Simulation summary

| compound | symmetry | theory | result |
|---|---|---|---|
| cubic Sn₁₅VTe₁₆ | Im3̄m, cubic | r2SCAN+rVV10 | shear modulus 31 GPa; Young's modulus 77 GPa |
| orthorhombic MgZn₂Te₃ | Imm2, orthorhombic | r2SCAN | density 4.92 g/cm³; energy above competing phases 13 meV/atom; cohesive energy 2.63 eV/atom |